Simulation summary

Task: estimate the PBEsol result for TiCoPtAl in F-43m (uniaxially strained by +2.4% along [001], zero transverse strain).
Answer: mean distance to the nearest neighbour 2.626 Å, shortest distance from Ti to its first shell of neighbours 2.626 Å and longest distance from Ti to its first shell of neighbours 2.626 Å

Task: estimate the HSE06 result for Au2CuAgIn4Te8 in Amm2.
Answer: calculated smallest direct gap 0.362 eV

Task: estimate the PBEsol result for SrCu3 in R-3m (remark: without LO-TO splitting).
Answer: highest zone-center phonon 238 cm-1

Q: What does HSE06+BSE give for MgZnC in P-43m?
A: The median energy of the optical transitions is 4.669 eV.

Q: What does M08-SO give for SrCuSF in P4/nmm (-3.6% uniaxial strain along [001], other dimensions held)?
A: The onset of strong absorption (10 per μm) is 6.105 eV, the reflectance at 589 nm is 11.23 %, the refractive index at 589 nm is 2.008, the extinction coefficient at 589 nm is 0.000, the refractive index at 193 nm is 2.623 and the extinction coefficient at 193 nm is 0.278.

Q: What does PET-OMat-S+D3(BJ) (machine-learned potential) give for hexaiododisilane in R-3?
A: The shear modulus (Hill average) is 5.15 GPa, the Young's modulus (Hill average) is 12.66 GPa, the elastic constant C11 is 19.93 GPa, the elastic constant C12 is 4.59 GPa, the elastic constant C13 is 0.23 GPa and the elastic constant C33 is 20.61 GPa.

Task: estimate the r2SCAN result for Mn4N in Pm-3m (+1.6% uniaxial strain along [111]) (remark: doubtful).
Answer: energy relative to the unstrained cell 1.591 meV/atom and uniaxial stress, positive in tension 2.633 GPa

Task: estimate the MACE-MPA-0 (machine-learned potential) result for TaCo3 in I4/mmm.
Answer: elastic constant C44 125.1 GPa, Poisson's ratio (Hill average) 0.309, longitudinal speed of sound in a polycrystal 5.367 km/s, transverse speed of sound in a polycrystal 2.823 km/s and elastic Debye temperature 407.2 K